Computed values

We ran RPBE//rev-vdW-DF2 on Rh(CH₂CHCH₂)(CO)₂ on the (100) surface of rhodium (remark: the same calculation in rev-vdW-DF2 missed its lab check) and found that its adsorption energy E_ads (negative = bound) is -1.72 eV and its E_f (vs. Rh(s), CH₄(g), H₂O(g), H₂(g)) is 6.00 eV.
We ran HSE06-D3(BJ)//r2SCAN+rVV10 on the reaction N-H* + In(acac)3 → N-In(acac)2* + Hacac (first ligand exchange) on β-Si₃N₄(0001) with respective NH₂ and NH surface densities of 6.0 and 6.0 nm⁻² (in-plane supercell area of 1.50 nm²) and found that its calculated thin-slab band gap including surface states before the reaction is 4.14 eV, its vacuum-referenced highest occupied level of the unreacted slab is -4.87 eV, its lowest unoccupied energy level of the starting slab with respect to vacuum is -0.73 eV, its calculated band gap of the thin slab after the reaction step (surface states included, any gas-phase product removed) is 2.85 eV, its position of the slab's highest filled level on the vacuum scale following the reaction and release of any volatile product is -4.41 eV and its lowest unoccupied orbital energy of the slab on the vacuum scale after the step, once any gaseous product has left is -1.56 eV.